HSE06 ΔSCF on r2SCAN geometries predicts that a Mg-for-Al substitution in wurtzite AlN (#186) (charge -1, atom: N with 3 Al at 1.84 to 1.85 Å and 1 Mg at 2.02 Å, 2.0 Å from the defect) (remark: such values missed their lab check) has a N 1s core-level shift (CLS) referenced to the ideal bulk crystal of -1.20 eV.

r2SCAN ΔSCF on HSE06 geometries gives a Si atom (bonded to 3 N at 1.71 to 1.75 Å and 1 Si at 2.33 Å; 0.0 Å from the defect's centre; 5.4 Å into the amorphous Si3N4 from the interface) at a Si dangling bond (backed by three N) (charge -1; 5.4 Å into the amorphous Si3N4 from the interface) in a stack of SiO2-covered Si3N4 (model 2) (remark: atoms' shifts narrowly missed their lab check; one small model of the interface; the defect has rebonded away from its first site; the frozen core made Si's shifts 12% too large in test molecules; not converged with the cell's size) a Si 2p BE shift vs. the same atom without the defect of -0.45 eV.